When SrNiIO6 [C2] is calculated with r2SCAN shifted to the HSE06 gap, the n_∞ is 1.99, the electronic part of the relative permittivity (ε_el) is 3.95, the n at 589 nm is 2.11, the birefringence Δn at long wavelengths is 0.259, the optical anisotropy Δn (589 nm) is 0.345 and the energy at which direct absorption first reaches 1 per micrometre is 2.49 eV.

When NiAu2(NH3)2(CN)4 [C2/c] is calculated with r2SCAN+rVV10 shifted to the HSE06 gap, the n_∞ is 1.96, the electronic part of the relative permittivity (ε_el) is 3.84, the n at 589 nm is 2.29, the birefringence Δn at long wavelengths is 0.293, the optical anisotropy Δn (589 nm) is 0.914 and the energy at which direct absorption first reaches 1 per micrometre is 2.20 eV.

We ran r2SCAN+U shifted to the HSE06 gap on CsFeBP2O8(OH) [P21/c] and found that its n_∞ is 1.65, its electronic part of the relative permittivity (ε_el) is 2.72, its n at 589 nm is 1.68, its birefringence Δn at long wavelengths is 0.026, its optical anisotropy Δn (589 nm) is 0.030 and its V_d is 34.

When LaGeSbO6 [P312] is calculated with r2SCAN shifted to the HSE06 gap, the n_∞ is 1.87, the electronic part of the relative permittivity (ε_el) is 3.50, the n at 589 nm is 1.90, the birefringence Δn at long wavelengths is 0.015, the optical anisotropy Δn (589 nm) is 0.016 and the V_d is 48.

When Na2Ca3Si3O10 [C2/c] is calculated with r2SCAN shifted to the HSE06 gap, the n_∞ is 1.61, the electronic part of the relative permittivity (ε_el) is 2.58, the n at 589 nm is 1.62, the birefringence Δn at long wavelengths is 0.013, the optical anisotropy Δn (589 nm) is 0.014 and the V_d is 65.

When PbTcO4Br [C2/m] is calculated with r2SCAN+rVV10 shifted to the HSE06 gap, the n_∞ is 2.17, the electronic part of the relative permittivity (ε_el) is 4.72, the n at 589 nm is 2.31, the birefringence Δn at long wavelengths is 0.180, the optical anisotropy Δn (589 nm) is 0.219 and the V_d is 9.3.

When SnGeO3 [R-3] is calculated with r2SCAN+rVV10 shifted to the HSE06 gap, the n_∞ is 2.08, the electronic part of the relative permittivity (ε_el) is 4.32, the n at 589 nm is 2.17, the birefringence Δn at long wavelengths is 0.081, the optical anisotropy Δn (589 nm) is 0.103 and the V_d is 16.

When Sn(BF4)F [Cc] is calculated with r2SCAN+rVV10 shifted to the HSE06 gap, the n_∞ is 1.58, the electronic part of the relative permittivity (ε_el) is 2.49, the n at 589 nm is 1.60, the birefringence Δn at long wavelengths is 0.025, the optical anisotropy Δn (589 nm) is 0.029 and the V_d is 36.

We ran r2SCAN+rVV10 shifted to the HSE06 gap on BaSnSiSe4 [P21/m] and found that its n_∞ is 2.67, its electronic part of the relative permittivity (ε_el) is 7.13, its n at 589 nm is 2.93, its birefringence Δn at long wavelengths is 0.056, its optical anisotropy Δn (589 nm) is 0.069 and its energy at which direct absorption first reaches 1 per micrometre is 2.71 eV.

We ran r2SCAN+rVV10 shifted to the HSE06 gap on Na3La2ScSe6 [C2/m] and found that its n_∞ is 2.39, its electronic part of the relative permittivity (ε_el) is 5.73, its n at 589 nm is 2.58, its birefringence Δn at long wavelengths is 0.144, its optical anisotropy Δn (589 nm) is 0.195 and its V_d is 9.0.

When AgSeCl5 [C2/c] is calculated with r2SCAN+rVV10 shifted to the HSE06 gap, the n_∞ is 2.20, the electronic part of the relative permittivity (ε_el) is 4.86, the n at 589 nm is 2.40, the birefringence Δn at long wavelengths is 0.404, the optical anisotropy Δn (589 nm) is 0.648 and the energy at which direct absorption first reaches 1 per micrometre is 2.77 eV.

We ran r2SCAN+rVV10 shifted to the HSE06 gap on ZrTiS4 [C2/m] and found that its n_∞ is 3.23, its electronic part of the relative permittivity (ε_el) is 10.4, its n at 589 nm is 4.05, its birefringence Δn at long wavelengths is 0.578, its optical anisotropy Δn (589 nm) is 0.584 and its energy at which direct absorption first reaches 1 per micrometre is 1.48 eV.

When Sr3MnTa2O9 [P-3m1] is calculated with r2SCAN+U shifted to the HSE06 gap, the n_∞ is 2.02, the electronic part of the relative permittivity (ε_el) is 4.07, the n at 589 nm is 2.06, the birefringence Δn at long wavelengths is 0.014, the optical anisotropy Δn (589 nm) is 0.013 and the V_d is 31.

We ran r2SCAN+rVV10 shifted to the HSE06 gap on K3SbBr6 [P21/c] and found that its n_∞ is 1.93, its electronic part of the relative permittivity (ε_el) is 3.73, its n at 589 nm is 2.02, its birefringence Δn at long wavelengths is 0.011, its optical anisotropy Δn (589 nm) is 0.012 and its V_d is 13.

When Ba2TaO3N [Cmcm] is calculated with r2SCAN shifted to the HSE06 gap, the n_∞ is 2.27, the electronic part of the relative permittivity (ε_el) is 5.15, the n at 589 nm is 2.43, the birefringence Δn at long wavelengths is 0.220, the optical anisotropy Δn (589 nm) is 0.486 and the energy at which direct absorption first reaches 1 per micrometre is 1.98 eV.

When Na2AgP2O7 [C2/c] is calculated with r2SCAN shifted to the HSE06 gap, the n_∞ is 1.74, the electronic part of the relative permittivity (ε_el) is 3.03, the n at 589 nm is 1.89, the birefringence Δn at long wavelengths is 0.061, the optical anisotropy Δn (589 nm) is 0.111 and the energy at which direct absorption first reaches 1 per micrometre is 2.34 eV.

When MgB12H12 [Cc] is calculated with r2SCAN+rVV10 shifted to the HSE06 gap, the n_∞ is 1.89, the electronic part of the relative permittivity (ε_el) is 3.56, the n at 589 nm is 1.92, the birefringence Δn at long wavelengths is 0.038, the optical anisotropy Δn (589 nm) is 0.042 and the V_d is 39.

When KBaLaBr6 [P-31c] is calculated with r2SCAN+rVV10 shifted to the HSE06 gap, the n_∞ is 1.70, the electronic part of the relative permittivity (ε_el) is 2.89, the n at 589 nm is 1.73, the birefringence Δn at long wavelengths is 0.020, the optical anisotropy Δn (589 nm) is 0.021 and the V_d is 35.

We ran r2SCAN shifted to the HSE06 gap on LiYS2 [R-3m] and found that its n_∞ is 2.30, its electronic part of the relative permittivity (ε_el) is 5.28, its n at 589 nm is 2.41, its birefringence Δn at long wavelengths is 0.084, its optical anisotropy Δn (589 nm) is 0.102 and its V_d is 16.

When Rb2SOF4 [Cmcm] is calculated with r2SCAN shifted to the HSE06 gap, the n_∞ is 1.57, the electronic part of the relative permittivity (ε_el) is 2.46, the n at 589 nm is 1.59, the birefringence Δn at long wavelengths is 0.109, the optical anisotropy Δn (589 nm) is 0.119 and the V_d is 47.

When EuCoTeO6 [P-31c] is calculated with r2SCAN+U shifted to the HSE06 gap, the n_∞ is 2.05, the electronic part of the relative permittivity (ε_el) is 4.20, the n at 589 nm is 2.16, the birefringence Δn at long wavelengths is 0.080, the optical anisotropy Δn (589 nm) is 0.135 and the V_d is 7.1.

When ordered K0.5Na0.5NpBr4 [P-1] is calculated with r2SCAN+rVV10 shifted to the HSE06 gap, the n_∞ is 1.78, the electronic part of the relative permittivity (ε_el) is 3.18, the n at 589 nm is 1.83, the birefringence Δn at long wavelengths is 0.105, the optical anisotropy Δn (589 nm) is 0.134 and the V_d is 23.

We ran r2SCAN shifted to the HSE06 gap on Al2AsS4 [P4/nnc] and found that its n_∞ is 2.60, its electronic part of the relative permittivity (ε_el) is 6.74, its n at 589 nm is 2.83, its birefringence Δn at long wavelengths is 0.347, its optical anisotropy Δn (589 nm) is 0.484 and its V_d is 7.9.

We ran r2SCAN+rVV10 shifted to the HSE06 gap on C20H20O6 [P-1] and found that its n_∞ is 1.71, its electronic part of the relative permittivity (ε_el) is 2.93, its n at 589 nm is 1.75, its birefringence Δn at long wavelengths is 0.283, its optical anisotropy Δn (589 nm) is 0.319 and its V_d is 27.